At the DFT (PBEsol) level, Ta2NiSi2 (P4/mbm) shows a heat of formation of -0.5 eV/atom.

According to r2SCAN+D3(BJ), VSnNbS6 (R3) has a DOS near EF (about ±0.2 eV) of 0.492 states/eV per atom, a near-EF spin polarization of 49.49 % and a maximum site-projected spin moment of 1.361 μ_B.

According to PET-OMat-S (machine-learned potential), Y4PdPtN4 (Cmmm, #65) has a lowest zone-center optical phonon frequency (negative if imaginary) of 79.10 1/cm.

According to r2SCAN meta-GGA, RbAg3I6 (Cmmm) (at 1.5 GPa) has a largest Ag–ligand distance in the first coordination shell of 3.023 Å and a relative volume change of -6.618 %.

At the MS2 level, KNaLiAg3P2 (R3m) (remark: doubtful) shows an average electron effective mass of 0.31 m₀.

According to r2SCAN meta-GGA, Pt5AgP (P4/mmm, #123) has a C33 of 300.6 GPa, a C44 of 49.23 GPa, a Hill-averaged Poisson ratio of 0.382, a speed of sound (longitudinal, polycrystalline) of 4.192 km/s, a polycrystalline transverse sound velocity of 1.830 km/s and an elastic Debye temperature θD of 246.6 K.

At the r2SCAN+D3(BJ) level, Sn2Ta2SSe7 (P3m1, #156) (+0.8% biaxial strain in the (0001) plane) shows a unit-cell parameter a of 3.677 Å, a c lattice constant of 24.69 Å, a crystallographic density Dx of 6.801 g/cc, a mean nearest-neighbor separation of 2.633 Å, a minimum first-shell distance around Se of 2.629 Å and a largest Se–ligand distance in the first coordination shell of 2.673 Å.

According to rVV10, C7H5P (Pc, #7) has a cell volume per atom of 12 Å3/atom.